formula & symmetry & method & remark & E_f [eV per atom] \\
\hline
MoVN2 & P3m1 & LDA & - & -1.20 \\
CrAs & P63/mmc & PET-OMat-S (machine-learned potential) & - & -0.16 \\
ReSnTe4 & P-6m2 & SCAN & doubtful: it includes the strain energy of another functional's geometry & 0.20 \\
Mg3Zn2Se5 & I4/mmm & PBEsol & - & -0.91 \\
Ga5PAs4 & R3m & PBEsol & - & -0.33 \\
MnFe2PtCo8 & Pmm2 & PET-OMat-S (machine-learned potential) & - & -0.01 \\
Co6TiGe6 & P6/mmm & PBEsol & - & -0.37 \\
Pb2Si4C3Ge3 & P3m1 & PBEsol & - & 0.63 \\
AuSb4 & C2/c & PBEsol+D3(BJ) & doubtful: it includes the strain energy of another functional's geometry & 0.10 \\
ReMo3S8 & P-6m2 & PBE+D3(BJ) & - & -0.86 \\
Ge7S2Se5 & C2/m & PBEsol & - & -0.26 \\
Bi3AuGa2 & P6/mmm & PBE & - & 0.09 \\
GaAl2InO6 & Cm & PBE & - & -2.32 \\
Zn2Ag2Sr & I4/mmm & LDA & - & -0.21 \\
TaHfC2 & P4/mmm & TPSS & - & -0.94 \\
TeMoS6 & P4/mmm & PBE & - & 0.46 \\